{"formula": "reaction Ni(iPr-amd)2* → Ni(iPr-amd)* + iPr-amd* on Al/Ni-terminated NiAl(110) precovered with 21.9 Ni per nm²", "case": "1.64 nm² cell, iPr-amd: N,N'-diisopropylacetamidinate", "xc": "optB88-vdW//rev-vdW-DF2", "remark": "the same calculation in rev-vdW-DF2 missed its lab check on clean surfaces' barriers; the barrier may be far too high, as the path may not begin at the reactant's lowest pose; the surface itself rearranges; the program warned about an electronic state; the clean surface was searched harder than the layer; it binds differently on the clean surface", "transition-state energy relative to that on the clean surface, both referenced to the gas phase [eV]": -2.09}
{"formula": "hexagonal lanthanum oxide", "sg": "No. 164", "case": "pair made of a native O interstitial and substitutional Si on the La site, charge +2, spin 1/2, about Cs symmetry, nucleus: La with 7 O at 2.33 to 2.69 Å, 3.55 Å from the atom with the most spin", "xc": "PBEsol on HSE06 geometries", "atomic spin population (Voronoi partitioning) [electrons]": 0.009}